Calculated properties

gaseous BH2(OSiMe3) (name: (trimethylsiloxy)borane) was studied in binary-encounter-Bethe (BEB) theory on G0W0 levels//ωB97X-D3(BJ) (remark: not checked against measurements), where its electron-impact TICS at 12 eV equals 0.271 Å², its electron-impact TICS at 15 eV equals 1.60 Å², its electron-impact TICS at 20 eV equals 5.57 Å², its electron-impact TICS at 30 eV equals 11.2 Å², its electron-impact TICS at 50 eV equals 15.8 Å² and its electron-impact TICS at 70 eV equals 16.7 Å². gaseous Ni(O2CH)2 (name: bis(formato)nickel) was studied in binary-encounter-Bethe (BEB) theory on Hartree-Fock orbitals with an ωB97M-V threshold (remark: not checked against measurements; a ground state's spin is unsure), where its electron-impact TICS at 12 eV equals 0.0156 Å², its electron-impact TICS at 15 eV equals 0.487 Å² and its electron-impact TICS at 20 eV equals 2.05 Å². gaseous CCl2BrI (name: bromodichloroiodomethane) was studied in binary-encounter-Bethe (BEB) theory on G0W0 levels//ωB97X-D3(BJ) (remark: not checked against measurements), where its electron-impact TICS at 12 eV equals 0.976 Å², its electron-impact TICS at 15 eV equals 3.76 Å², its electron-impact TICS at 20 eV equals 8.19 Å², its electron-impact TICS at 30 eV equals 13.8 Å², its electron-impact TICS at 50 eV equals 17.7 Å² and its electron-impact TICS at 70 eV equals 18.0 Å². gaseous SiOI2 (name: diiodooxosilicon) was studied in binary-encounter-Bethe (BEB) theory on G0W0 levels//ωB97X-D3(BJ) (remark: not checked against measurements), where its electron-impact TICS at 12 eV equals 0.750 Å², its electron-impact TICS at 15 eV equals 3.14 Å², its electron-impact TICS at 20 eV equals 6.75 Å², its electron-impact TICS at 30 eV equals 11.2 Å², its electron-impact TICS at 50 eV equals 14.2 Å² and its electron-impact TICS at 70 eV equals 14.4 Å².